Computed values

| Compound | Symmetry | Theory | Remark | Energy of mixing from SnSi3 and SnGe3 in the R3m structure [meV/atom] |
|---|---|---|---|---|
| Sn2SiGe5 | Cm | r2SCAN meta-GGA | doubtful: it includes the strain energy of another functional's geometry | 1.082 |
| SnSi2Ge | R3m | PET-OMat-S (machine-learned potential) | - | 17.13 |